Simulation summary

When a (001) thin film of Ag4Zr (film thickness ~14 Å, {110}-oriented with respect to the parent cubic axes, Cu in place of the outermost Ag) is calculated with PBEsol, the work function φ is 3.85 eV.
We ran r2SCAN+rVV10 on neutral palladium on the aluminum site in AlGa3Ni3Pd (R3) (calculated in a cell of 32 atoms) and found that its density of states within about 0.4 eV of the Fermi energy is 0.432 states/eV per atom.
We ran OFR2 on Ir6FeRu (P4/mmm) and found that its density of states within about 0.4 eV of the Fermi energy is 0.972 states/eV per atom and its largest atomic spin magnetic moment is 2.874 Bohr magnetons.
We ran MACE-MPA-0+D3(BJ) (machine-learned potential) on silicon(IV) sulfide (SiS2) (P42/nmc) and found that its elastic stiffness c44 is 11.77 GPa and its polycrystalline Poisson's ratio ν (Hill average) is 0.266.
When a neutral Mg vacancy (site 2 of 3) in Mg5Y3 (Cmmm) (32-atom cell) is calculated with r2SCAN, the density of states within about 0.4 eV of the Fermi energy is 0.823 states/eV per atom.
We ran r2SCAN on In2Au3Pd (C2/m) (remark: doubtful: it includes the strain energy of another functional's geometry) and found that its formation enthalpy is -0.21 eV atom⁻¹.
We ran HSE06 on a neutral missing magnesium atom in Zn2Au4LaMg (R-3m) (32-atom cell, chemical potentials of the pure elements) (remark: doubtful: it includes the strain energy of another functional's geometry) and found that its formation energy is 1.36 eV.
When a neutral Al vacancy (site 4 of 5) in NiAg4Al5 (Pm) (40-atom cell, from the pure elements) is calculated with WC (remark: doubtful: it includes the strain energy of another functional's geometry), the formation energy is 0.70 eV.